Simulation summary

According to r²SCAN, RhIn on Ge(110) has an interfacial energy per unit area (γ_int) of 0.49 J/m2.